DFT results

Rb₂Li₂PuTe₄ (space group C2/m, #12); r2SCAN+rVV10; net magnetic moment: 0.0 μB per atom
Mn₂Rh₄Ir₃ (space group C2/m, #12); r2SCAN; net magnetic moment: 0.0 μB per atom
La2CuRhO6 (space group P21/m); r2SCAN; net magnetic moment: 0.0 μB per atom
Na2PbPuCl8 (space group P2/m); r2SCAN+U; net magnetic moment: 0.3 μB per atom
LiNiCr₄Se₈ (space group F4̄3m, #216); r2SCAN; net magnetic moment: 0.7 μB per atom
MnFeGa₂ (space group P4/mmm, #123); r2SCAN; net magnetic moment: 0.0 μB per atom
LiTl₃Np₂Te₆ (space group C2/m, #12); r2SCAN+rVV10; net magnetic moment: 0.0 μB per atom
CsLiPuO₃ (space group P2₁/m, #11); r2SCAN; net magnetic moment: 0.7 μB per atom
FeIrGa (space group P6̄2m, #189); r2SCAN; net magnetic moment: 1.1 μB per atom
Ca₄Ru₂O₉ (space group P2₁/c, #14); r2SCAN; net magnetic moment: 0.0 μB per atom
Na₂NiTeO₆ (space group P3̄1c, #163); r2SCAN+U; net magnetic moment: 0.0 μB per atom
Ag₂CoBr₄ (space group I4̄2m, #121); r2SCAN+U+rVV10; net magnetic moment: 0.0 μB per atom